Computed values

Within DFT-PBEsol, Zr$_{4}$FeCu$_{3}$ (P4/mmm) (remark: without LO-TO splitting) is found to have a top zone-centre optical mode of 217 cm-1.
Within DFT-PBEsol, the (010) surface of LaO2 (C2/m) (6.1 Å film) is found to have an E$_{vac}$ − E$_{CBM}$ of 1.23 eV.
A (110) film of NiFe (about 9 Å thick ({100} on the underlying cubic axes), with Ru for the outermost Fe) was studied in DFT-PBEsol, where its magnetic moment per atom equals 1.31 μ_B/atom.
Within DFT (r2SCAN), the AlB2-type UB$_{2}$ (10$\bar{1}$1) surface (11.0 Å thin film) is found to have a DOS within ~0.2 eV of E$_{F}$ of 0.995 states/eV per atom.
Within hybrid DFT (HSE06), the BaBiS$_{2}$F (100) surface (P4/nmm) (8.4 Å thin film) is found to have a specific surface energy of 0.28 J/m².
Within DFT-PBEsol, the (101) surface of SrNi2Si2 (I4/mmm) (3.7 Å film) is found to have a work function φ of 4.57 eV.
Within DFT-PBEsol, the (100) surface of TaNi5 (C2/m) (15.2 Å film) is found to have a specific surface energy of 2.71 J/m².
Within r2SCAN+SOC, Se substituting for Te in Sc6IrTe2 (P31m) (1 in 12) (remark: doubtful: it includes the strain energy of another functional's geometry) is found to have a substitution energy E$_{sub}$ of -0.68 eV.
Within DFT-PBEsol, V$_{3}$W (Fm$\bar{3}$m) is found to have an atomic volume of 13.6 Å3/atom.
Within DFT (LDA), RhIn$_{2}$ (Fm$\bar{3}$m) is found to have a B$_{0}$ of 119 GPa.
Vanadium at the titanium position (site 3 of 3) in TiWCN (P3) (site fraction 1/9) was studied in DFT-PBEsol, where its substitution energy E$_{sub}$ equals 0.54 eV.
Within hybrid DFT (HSE06), vanadium at the manganese position (site 3 of 3) in La$_{2}$Mn$_{3}$RhP$_{4}$ (P$\bar{4}$m2) (site fraction 1/9) is found to have a DOS within ~0.4 eV of E$_{F}$ of 0.410 states/eV per atom.
the CdHgSeTe (11$\bar{2}$0) surface (R3m) (6.7 Å thin film) was studied in hybrid DFT (HSE06), where its calculated minimum direct band gap equals 1.665 eV.
Selenium at the germanium position in rutile GeO$_{2}$ (site fraction 1/16) was studied in DFT (r2SCAN), where its substitution energy E$_{sub}$ equals 5.42 eV.
The (010) surface of Sr3Ir2Ga4 (C2/m) (4.5 Å film) was studied in vdW-DF (remark: doubtful: it includes the strain energy of another functional's geometry), where its specific surface energy equals 0.79 J/m².
Within DFT-PBEsol, lithium at the magnesium position in SrMg$_{2}$Rh (Cmcm) (site fraction 1/16) is found to have a substitution energy E$_{sub}$ of 0.41 eV.
Within hybrid DFT (HSE06), a neutral C vacancy (next to 1 Mo, 3 Ti and 2 W) in WTi3Mo2C6 (C2/m) (36-atom cell, from the pure elements) (remark: doubtful: it includes the strain energy of another functional's geometry) is found to have a defect formation enthalpy ΔH$_{f}$ of -0.03 eV.
The (110) surface of Ag9Cu (Pmmm) (9.3 Å film) was studied in hybrid DFT (HSE06) (remark: doubtful: it includes the strain energy of another functional's geometry), where its specific surface energy equals 0.81 J/m².
Pb3Sn3SeTe5 (P2/m) was studied in DFT-PBEsol, where its polycrystalline shear modulus in the Voigt-Reuss-Hill approximation equals 29.06 GPa, its E$_{VRH}$ equals 72.32 GPa, its Voigt-Reuss-Hill Poisson ratio ν$_{VRH}$ equals 0.244, its polycrystalline longitudinal elastic wave velocity v$_{l}$ equals 3.393 km s⁻¹, its polycrystalline transverse sound velocity equals 1.973 km s⁻¹ and its Debye temperature from elastic wave velocities equals 206.6 K.
Within hybrid DFT (HSE06), the In$_{4}$AlP$_{4}$Sb (11$\bar{2}$0) surface (Cm) (8.4 Å thin film) is found to have an E$_{vac}$ − E$_{CBM}$ of 3.69 eV.
the Zr$_{5}$Fe$_{4}$Rh (110) surface (P4/mmm) (4.5 Å thin film) was studied in DFT (r2SCAN), where its ⟨d$_{NN}$⟩ equals 2.551 Å, its height difference between the highest and lowest nuclei in the film equals 2.556 Å and its minimum atomic pair distance r$_{min}$ equals 2.529 Å.
Within DFT-PBEsol, the V$_{5}$Ga$_{3}$ (100) surface (I$\bar{4}$m2) (3.6 Å thin film) is found to have a specific surface energy of 2.32 J/m².
Cs$_{2}$KCr$_{3}$Te$_{6}$ (C2/m) was studied in hybrid DFT (HSE06), where its maximum site-projected spin moment equals 3.433 Bohr magnetons.
Silicon at the gallium position in GaAl$_{3}$N$_{3}$P (Cm) (site fraction 1/4) was studied in DFT-PBEsol, where its substitution energy E$_{sub}$ equals 0.81 eV.
Within DFT (LDA), the (100) surface of In3Ga2P5 (Imm2) (8.0 Å film) is found to have an E$_{vac}$ − E$_{CBM}$ of 4.19 eV.
Within vdW-DF-cx, Fe$_{4}$Co$_{4}$Si$_{3}$Ge (Pm) is found to have a DOS within ~0.4 eV of E$_{F}$ of 0.998 states/eV per atom, a spin polarization ratio near the Fermi energy of -43.52 % and a maximum site-projected spin moment of 2.215 Bohr magnetons.
the Ca$_{2}$ZrO$_{4}$ (100) surface (Pbam) (8.5 Å thin film) was studied in HISS, where its E$_{vac}$ − E$_{CBM}$ equals 3.00 eV.
Within HSE12, FrLuS$_{2}$ (P6$_{3}$/mmc) is found to have an average electron effective mass of 0.42 mₑ.
Within DFT-PBEsol, Mg$_{5}$STe$_{4}$ (Imm2) is found to have a calculated band-gap energy of 1.92 eV.
A neutral V-on-Zr antisite (4-fold site) in Zr2VS4Te2 (Cm) (27-atom cell, from the pure elements) was studied in rVV10, where its defect formation enthalpy ΔH$_{f}$ equals 2.04 eV.
Within WC, titanium at the yttrium position in YScO$_{4}$ (Cm) (25% Ti-doped) is found to have a calculated ε(lowest unoccupied) − ε(highest occupied) of 0.000 eV.
Within WC, antimony at the tellurium position (site 2 of 3) in Cd$_{3}$SeTe$_{2}$ (P$\bar{4}$m2) (site fraction 1/8) (remark: doubtful: it includes the strain energy of another functional's geometry) is found to have a substitution energy E$_{sub}$ of 1.51 eV.